PBEsol run on α-cristobalite SiO2(101) with a single-silanol density of 4.9 nm⁻², band of the Si-O stretch of OH bonded to Si (mixed with the motion of the slab's own bonds; the lower in wavenumber of 2 such; one mode per cell) at the reacting site after the step O-H* + SiMe2(NMe2)2 → O-SiMe2(NMe2)* + HNMe2, 1.6 nm² cell (remark: the product may have lower forms) finished: mean length of the stretching bonds = 1.642 Å
rev-vdW-DF2 run on (110)-oriented silicon with hydrogen surface termination outside the reaction site, band of the antisymmetric Ge-H stretch of GeH3 bonded to Ge (one mode per cell) at the reacting site before the step GeH3* → GeH* + H2(g) (at two bonded surface atoms (Ge-GeH3 and Ge-H)), 1.3 nm² cell finished: mean length of the stretching bonds = 1.544 Å